Simulation summary

Crystal	Symmetry	Case	Method	Remark	Formation energy with Fermi level in mid gap [eV]
Hg2ZnSe3	Cc	vacancy on the Se sublattice (V_Se), Wyckoff position 4a at (0.15, 0.09, 0.39), chemical potentials most favourable to the defect	r2SCAN+rVV10 with HSE06 band edges	further charges may be stable	0.88
BaZnPF	P4/nmm	Zn vacancy, in the growth that favours it most	r2SCAN with HSE06 band edges	further charges may be stable	1.20
Hf2(CN2)N2	P-3m1	Al-on-Hf substitution (Al_Hf), atomic chemical potentials pinned by the products of host decomposition	r2SCAN with HSE06 band edges	-	1.36
Cu2InAlSe4	I-4	Ni-on-Cu substitution (Ni_Cu), Wyckoff position 2a at (0, 0, 0), chemical potentials most favourable to the defect	r2SCAN with HSE06 band edges	-	0.46